formula  symmetry  method  remark  formation energy [eV/atom]
Zr₃SnO₈  #221  RPBE  doubtful: it includes the strain energy of another functional's geometry  -2.63
SnMgGe₂N₄  #8  PET-MAD-S 1.6 (machine-learned potential)  -  -0.18
La₂PtO₄  #139  DFT-PBEsol  -  -2.59
CoFe  #227  DFT-PBEsol  doubtful: it includes the strain energy of another functional's geometry  0.10